{"formula": "carbon at the Σ5 (210)[001] symmetric tilt grain boundary in fcc iridium", "case": "area per solute atom of 0.83 nm²", "xc": "r²SCAN", "remark": "not checked against measurements; the fracture surfaces are metastable", "free-surface segregation energy from an interstitial site in bulk Ir (negative if bound) (solute at its most stable site on either fracture surface) [eV]": -2.98}